DFT results

At the DFT (PBEsol) level, orthorhombic potassium niobate (biaxial ε_∥ = -1.6%, (010) plane) shows a strain energy per atom of 7.197 meV atom⁻¹ and an average in-plane stress (σ_xx + σ_yy)/2 (tensile > 0) of -5.743 GPa.
According to DFT (PBEsol), AgMg3Zn2 (Amm2) (remark: without LO-TO splitting) has a highest-frequency Γ mode without LO–TO splitting of 298 cm-1.
According to r2SCAN meta-GGA, Mg2SeTe (P3m1) (remark: without LO-TO splitting) has a highest-frequency Γ mode without LO–TO splitting of 296 cm-1.
At the rVV10 level, tungsten vanadium sulfide (WV3S8) (P-6m2) (in the WMo3S8 lattice) shows a density of states within about 0.4 eV of the Fermi energy of 0.341 states/eV per atom, a near-E_F spin polarization of -37.43 % and a highest spin moment of any atom of 0.815 Bohr magnetons.
At the DFT (PBEsol) level, CaPb3F8 (Pm-3m) shows a signed birefringence (n_ε − n_ω) of 0.000.
According to r2SCAN meta-GGA, strontium silver oxide (SrAgO2) (C2/m) (under uniaxial strain of +1.2% in the [001] direction) (remark: without LO-TO splitting) has a highest-frequency Γ mode without LO–TO splitting of 511 cm-1.
At the DFT (PBEsol) level, ZrZnGa (F-43m) (on the lattice of ZrCuGa) shows a ⟨d_NN⟩ of 2.561 Å and a mean bond length between the Zn site and its 8 nearest neighbours of 2.561 Å.
According to DFT-LDA, NiPt intermetallic (R-3m) (in the RuPt lattice) has a calculated E_g of 0.00 eV. Experiment gives unstrained Pt0.5Ni0.5 (alloy, disordered fcc, Fm-3m) a band gap of 0 eV (a metal, no gap).
At the MACE-MPA-0 (machine-learned potential) level, tin lead silicide (Sn3Pb3Si2) (P3m1) shows a formation energy per atom of 0.26 eV/atom.
At the TASK level, GaAl3N2P2 (Pm) (under uniaxial strain of +1.5% in the [001] direction) shows a calculated E_g (direct) of 1.863 eV.
At the evGW@r²SCAN level, Mg2ZnO3 (P-6m2) (+1% biaxial strain in the (0001) plane) shows a calculated E_g of 4.86 eV.
According to DFT (PBEsol), YPt2Zn3 (Cmmm) has an average volume per atom of 16.7 Å^3/atom.